According to r2SCAN+rVV10, an unsupported (110) nanosheet comprising 4 cationic layers of orthorhombic Pbcn-HfO₂ (Miller indices referred to a 4.9 × 5.7 × 5.2 Å cell, 3 H₂O adsorbed per 39 Å² surface cell on each side) (remark: not checked against measurements; some molecules are loosely bound and turn easily; sensitive to the arrangement of H; the k-mesh can miss a band edge) has an electron affinity (from the bulk band edge, mean of both faces) of 2.06 eV.

At the optB88-vdW//rev-vdW-DF2 level, CCO* → CO* + C* on Mo(321) (remark: not checked against measurements) shows a reaction energy (each species adsorbed separately) of 0.04 eV.